{"compound": "a-Ga2O3", "system": "reaction Ga-O + NH3 → Ga-NH2 + H-O of one molecule with one Ga-O bond, at one 1.79 Å bond picked for a low transition state and for a low product, with the attacked Ga bonded to 4 O, and the leaving O to 2 Ga at an angle of 103° to the bond, in the product", "method": "r2SCAN+rVV10", "remark": "a learned potential made the glass; other bonds change too; the attacked bond doesn't fully break", "Ga–O distance for the scissile bond (attacked to departing atom) [Å]": 2.08, "d(Ga–N) between the attacked atom and the N from the molecule [Å]": 1.98, "internuclear distance r from the transferred H to the N of the attacking molecule [Å]": 3.72, "O(leaving)–H(transferred) distance [Å]": 0.98}